First-principles data

At the PBEsol level, TiMo6(100) (C2/m) (thickness t = 8.9 Å) shows a surface energy per unit area of 3.29 J m⁻².
According to PBE, the (11-20) surface of InGaPAs (R3m) (4.1 Å film) (remark: doubtful: it includes the strain energy of another functional's geometry) has a surface energy per unit area of 0.38 J m⁻².
According to r2SCAN+rVV10, wolframite indium orthotantalate(001) (P2/c) (thickness t = 5.2 Å) has a surface energy per unit area of 1.61 J m⁻².
According to PBE, the (100) surface of WGeSi (I4mm) (4.9 Å film) has a surface energy per unit area of 2.07 J m⁻².
According to r2SCAN+D3(BJ)-ATM, In6Al(100) (C2/m) (thickness t = 11.7 Å) (remark: doubtful: it includes the strain energy of another functional's geometry) has a surface energy per unit area of 0.46 J m⁻².
At the PBE level, Ca3BN3(110) (P4/mmm) (thickness t = 7.5 Å) (remark: doubtful: it includes the strain energy of another functional's geometry) shows a surface energy per unit area of 0.66 J m⁻².
According to r2SCAN, GeSiO4(001) (P2/c) (thickness t = 7.0 Å) has a surface energy per unit area of 1.79 J m⁻².
According to vdW-DF-C09, L12 Ni3Fe(111) (Pm-3m) (thickness t = 10.2 Å) (remark: doubtful: it includes the strain energy of another functional's geometry) has a surface energy per unit area of 2.82 J m⁻².
According to PBE, Ge4S2SeTe(010) (Cm) (thickness t = 4.0 Å) (remark: doubtful: it includes the strain energy of another functional's geometry) has a surface energy per unit area of 0.14 J m⁻².
According to EAM (force field), Fe3Ni2(10-11) (R-3m) (thickness t = 9.9 Å) has a surface energy per unit area of 1.95 J m⁻².
According to PET-OMat-S (machine-learned potential), the (110) surface of PtNi3Al4 (P4/mmm) (8.2 Å film) has a surface energy per unit area of 1.40 J m⁻².
According to PET-OMat-S (machine-learned potential), the (100) surface of NaAg4Br5 (C2/m) (12.0 Å film) has a surface energy per unit area of 0.13 J m⁻².